Simulation summary

| formula | symmetry | functional | result |
|---|---|---|---|
| CaThF6 | Cmmm, no. 65 | r2SCAN, harmonic | lowest optical phonon at Γ (negative if imaginary) by r2SCAN 39 cm⁻¹; highest phonon at Γ without the LO shift by r2SCAN 486 cm⁻¹; lowest phonon among the waves that double the cell (negative if imaginary) by r2SCAN -42 cm⁻¹; most imaginary phonon (negative, or 0 if there is none) by r2SCAN -42 cm⁻¹; top of the phonon spectrum by r2SCAN 503 cm⁻¹ |
| Lu2SbSe3I3 | Cm, no. 8 | HSE | computed band gap 2.58 eV |
| RaThBr6 | C2/c | r²SCAN | formation energy -2.16 eV per atom |
| MnW2I8 | C2/m | r2SCAN+U+rVV10 | volume 36.8 Å³ per atom |